{"formula": "amorphous oxide of Ga and Zn in the atomic ratio 1:1", "case": "H atom (of a hydroxyl; nearest O at 0.977 and 2.00 Å; its O has Zn at 2.05 Å (which has 4 O), Zn at 2.05 Å (4 O), Ga at 2.19 Å (5 O)) at interstitial H (charge +1; as a hydroxyl; nearest metals Zn at 2.4 Å, Zn at 2.4 Å, Zn at 2.5 Å, Ga at 2.6 Å and Ga at 2.7 Å)", "xc": "DFT-r2SCAN", "remark": "such values missed their lab check, which had only other elements; a learned potential made the glass; includes a lasting rearrangement of the glass", "²H NMR quadrupolar coupling parameter C_Q [MHz]": 0.258, "asymmetry ηQ of the quadrupole coupling tensor": 0.07}
{"formula": "hydrogenated amorphous silicon carbide (SiC:H) with 42% H (modelled as Si40C44H60)", "case": "one Ne atom, at one cell's bottleneck, in a ring of 11 Si and 11 C atoms, centred 1.62 Å from the nearest atom of the undisturbed glass, closest contact Ne to H 2.01 Å", "xc": "r²SCAN+rVV10", "remark": "not checked against measurements; the glass is a bond-switching model", "permeation energy barrier ΔE_perm (top of the easiest pathway through the glass, with the free gas as zero) [eV]": 0.86, "bottleneck energy of the easiest diffusion path through the glass, relative to the most stable site [eV]": 0.99, "ΔZPE (permeation barrier) [eV]": 0.03}
{"formula": "non-crystalline In–Ga–Zn oxide with [In]:[Ga]:[Zn] = 1:3:6", "case": "O atom (neighbours Ga at 1.81 Å (which has 4 O), Zn at 2.03 Å (5 O), Zn at 2.03 Å (5 O), In at 2.49 Å (6 O)), pristine structure from quench run 4, 1 eV line broadening, absolute energy scale set by the measured peak of ZnO", "xc": "r²SCAN with half a core hole", "remark": "such values missed their lab check; a learned potential made the glass", "E_onset (O K-edge, σ = 0.25 Mb) [eV]": 532.11, "normalized first moment of the O K-edge XAS spectrum over 528–548 eV [eV]": 538.87, "position of the 1st of 3 absorption peaks at the O K edge [eV]": 534.2, "energy of the 2nd of 3 peaks in the O K-edge XANES [eV]": 537.6, "oxygen K-edge NEXAFS peak position (3rd peak out of 3) [eV]": 540.2}
{"formula": "reduced-density amorphous InGaZnO₄ (ρ = 5.24 g cm⁻³)", "case": "Ga atom (bonded to 3 O and 1 H; to 4 O without the defect; 1.80 Å from the defect) at an O vacancy holding one H (charge +1; as H on metal; the missing O was bonded to 2 Ga and 1 Zn; nearest metals Ga at 1.8 Å, Ga at 1.9 Å, Zn at 2.6 Å, Zn at 3.0 Å and Zn at 3.2 Å)", "xc": "HSE06 on r²SCAN geometries", "remark": "such values missed their lab check; a learned potential made the glass", "⁷¹Ga NMR quadrupolar coupling parameter C_Q [MHz]": 35.7}
{"formula": "B diffusion toward the bulk at the Si-terminated (111) surface of C54 TiSi₂", "case": "axes a < b < c, 1.5 B atoms/nm², from its most stable site on the surface to that up to 2.15 Å deep", "xc": "r²SCAN+rVV10 + harmonic transition-state theory on rescaled rev-vdW-DF2 geometries and vibrations", "remark": "not checked against measurements; the clean surface is partly reconstructed", "lg(k/s⁻¹) at 200 °C": 3.1, "lg(k/s⁻¹) at 300 °C": 4.8, "lg(k/s⁻¹) at 400 °C": 6.1}
{"formula": "Ge(OH)₃–OGeH₃ + H2O (aqueous Ge–O cleavage, GeO₂ cluster model)", "case": "pure water, 3 explicit water molecules added, via the associative pathway", "xc": "LC-ωPBE-D3(BJ)/SMD//B3LYP-D4", "remark": "this method missed its lab check; the change with temperature is unreliable", "log10 of the reaction rate per bond in 1/s from the Eyring equation for pure water at 80 °C": 1.2, "log10 of the reaction rate per bond in 1/s from the Eyring equation for pure water at 160 °C": 1.5}
{"formula": "gas-phase dissociative ionization e⁻ + AlCl2(StBu) → AlCl(StBu)⁺ (rearranged) + Cl + 2 e⁻", "xc": "r²SCAN-D4//ωB97X-D3(BJ)", "remark": "not checked against measurements", "thermodynamic threshold energy at 0 K [eV]": 11.58}
{"formula": "aqueous half-reaction [VOCl(OH)(H2O)2] + H2O + H⁺ + e⁻ ⇌ [VCl(OH)2(H2O)3]", "xc": "ωB97M-V/C-PCM//B3LYP-D4 with no outer waters", "remark": "the same calculation in ωB97M-V/SMD missed its lab check", "standard reduction potential vs. SHE [V]": 0.53}
{"formula": "molybdenum atom replacing nickel at the Σ3 [1-10](111) symmetric tilt grain boundary in NiAl of CsCl type", "case": "one solute per 0.57 nm² of boundary area", "xc": "DFT-PBEsol", "remark": "not checked against measurements", "Rice-Wang embrittlement energy per solute atom, signed negative for embrittlers and positive for cohesion enhancers, solute at its lowest-energy site on either fracture surface [eV]": 0.00}
{"formula": "AlCl3 adsorbed on a free monolayer of h-BN", "case": "coverage 0.74 per nm², intact", "xc": "HSE06-D3//r²SCAN+rVV10", "remark": "not checked against measurements", "Ead referenced to 0.5 Al₂Cl₆ [eV]": -0.16}
{"formula": "gaseous Rh(Me-amd)(CO)2⁻", "case": "doublet, anion of: dicarbonyl(N,N'-dimethylacetamidinato)rhodium", "xc": "ωB97X-D3(BJ)", "shortest distance from the central rhodium atom to a ligand nitrogen atom [Å]": 2.257, "longest Rh–N distance from the central atom to a ligand [Å]": 2.267, "central atom–ligand distance d(Rh–C) [Å]": 1.843, "bond angle ∠(C–Rh–C) [deg]": 94, "smallest C–Rh–N bond angle [deg]": 106, "largest ∠C–Rh–N [deg]": 155}
{"formula": "asymmetric 43.2° grain boundary (5 -8 4)/(-10 -2 1) (Σ35) in fcc Ir", "xc": "PBEsol+SOC + Landauer transport", "remark": "the same calculation in r2SCAN missed its lab check; a form of nearly equal energy has another resistance", "specific resistance [fΩ m²]": 0.661, "mean electron reflection probability for incidence from the (5 -8 4) grain [%]": 55.3, "mean electron reflection probability for incidence from the (-10 -2 1) grain [%]": 56.4, "specific Landauer conductance (per unit area) [×10¹⁵ S/m²]": 0.8443}
{"formula": "CH₃CHCH₂ adsorbate on Co(0001)", "xc": "RPBE//rev-vdW-DF2", "remark": "the same calculation in rev-vdW-DF2 missed its lab check", "chemisorption or physisorption energy (negative if bound) [eV]": -0.07, "formation energy with CH₄(g) and H₂(g) as reference states [eV]": 2.96}
{"formula": "clean Si(001)-2×1", "case": "reaction As (adatom) + Si (top layer) → As (top layer) + Si (adatom) (incorporation of an adatom), 2.36 nm² cell", "xc": "rev-vdW-DF2//r²SCAN+rVV10", "remark": "not checked against measurements", "energy change on incorporation (negative if favorable) [eV]": -0.35}
{"formula": "Zn and Ti co-doped wurtzite GaN (8.33% and 8.33% of cation sites, respectively)", "case": "zero stress, one Ga₄₀Zn₄Ti₄N₄₈ special quasirandom structure (SQS)", "xc": "HSE06 on r²SCAN+rVV10 geometries", "remark": "this method missed its lab check", "theoretical E_gap (counting any defect levels) [eV]": 2.79}
{"formula": "gaseous Ag(OH)", "case": "name: hydroxosilver", "xc": "B2GP-PLYP-D3(BJ)//ωB97X-D3(BJ)", "remark": "not checked against measurements", "ionisation energy (vertical) [eV]": 9.21, "AIE [eV]": 8.93, "EA (vertical) [eV]": 1.03, "adiabatic electron affinity Eea [eV]": 1.12, "VDE (anion) [eV]": 1.19}
{"formula": "(111) RuSi surface", "sg": "Pm-3m", "case": "16.8 Å thick slab with Ru- and Si-terminated faces, cleaved between planes 0.84 Å apart, relaxed in a (1×1) surface cell", "xc": "DFT-r2SCAN", "workfunction (on the side cut with Ru outermost) [eV]": 4.39, "workfunction (on the side cut with Si outermost) [eV]": 5.04}
{"formula": "an isolated pair of neutral Sr and Pb atoms", "case": "lowest electronic state found, relative to the separate atoms", "xc": "scalar-relativistic ωB97M-V", "remark": "not checked against measurements", "pair interaction energy at an interatomic distance of 0.35 Å [eV]": 10557.7, "pair interaction energy at an interatomic distance of 0.4 Å [eV]": 7287.2, "pair interaction energy at an interatomic distance of 0.45 Å [eV]": 5116.6, "pair interaction energy at an interatomic distance of 0.5 Å [eV]": 3656.7, "pair interaction energy at an interatomic distance of 0.6 Å [eV]": 2008.9, "pair interaction energy at an interatomic distance of 0.7 Å [eV]": 1186.3}
{"formula": "bare SrO-terminated tetragonal SrTiO₃(001)", "case": "etch step *Sr + *OH + HCl(g) → *Sr-Cl + H2O(g) (HCl turning OH into H2O, with its Cl going to Sr; once the site has reacted with 1 HCl), periodic surface cell, 1.21 nm² in area", "xc": "ωB97M-V//r²SCAN+rVV10", "remark": "not checked against measurements; a barrierless path may exist; a higher saddle may lie on the way; the saddle covers only a later part of the step; the saddle covers only part of the step", "reverse activation energy from the adsorbed products [eV]": 1.60}
{"formula": "MgO", "sg": "Fm-3m", "case": "P on O's site, net spin 1 μB at charge +4 and 0 μB at charge +3", "xc": "DFT-HSE06", "remark": "it has rearranged away from the named sites; one charge is never the lowest (negative U); an unsure charge correction; such values missed their lab check", "Franck–Condon relaxation energy in charge state +4 after a vertical transition from charge state +3 [eV]": 1.22, "HR factor, q = +4, starting at the q = +3 geometry": 19, "1D effective phonon energy ħΩ, charge +4, +4/+3 CCD [meV]": 58, "Franck–Condon relaxation energy in charge state +3 after a vertical transition from charge state +4 [eV]": 1.30, "HR factor, q = +3, starting at the q = +4 geometry": 20, "1D effective phonon energy ħΩ, charge +3, +4/+3 CCD [meV]": 59}
{"formula": "decomposition of surface-bound (CH₃)₃CNH to surface-bound (CH₃)₃CN and hydrogen adatom on Mo(321)", "xc": "optB88-vdW//rev-vdW-DF2", "remark": "not checked against measurements", "reaction energy with each species adsorbed separately [eV]": -0.55}
{"formula": "a single Ag adatom on Ag(111) under 3% of biaxial compression", "xc": "r²SCAN+rVV10", "shortest adatom–Ag bond length at the saddle point of the hop with the lowest activation energy [Å]": 2.66, "zTS − z_top(clean) for the lowest-barrier hop [Å]": 2.13, "QTAIM (Bader) charge at the saddle point of the lowest-barrier hop [e]": 0.03, "magnitude of the adatom's Hirshfeld spin moment at the transition state of the lowest-barrier hop [μB]": 0.00}
{"formula": "an extra Co atom in amorphous CaMgSi2O6", "case": "charge 0, mean over cells", "xc": "r²SCAN+rVV10 on r²SCAN geometries", "remark": "not checked against measurements; a learned potential made the glass; charge or spin leaves the guest in some cells", "diffusion barrier for 10 Å of travel starting at the global-minimum site [eV]": 2.09}
{"formula": "thermal ALD of Al3Sc on Al/Sc-terminated Al3Sc(111) from ScBr3, then Al(CH3)3, then H2", "case": "doses: 10 Pa for 2 s then 100 Pa for 10 s then 100 Pa for 10 s, with 5 s purges", "xc": "a mean-field microkinetic model on r²SCAN+rVV10//rev-vdW-DF2 (worse than guessing on published processes)", "remark": "this model missed its lab check; saturation is unsure, as dense layers rebuild the surface; no growth of Al3Sc, with solid C favoured; that may be false, as this functional puts deposition too far uphill; not yet steady", "net Al atom uptake per ALD cycle at 200 °C [atoms/nm²]": 0.23, "net Sc atom uptake per ALD cycle at 200 °C [atoms/nm²]": 0.013}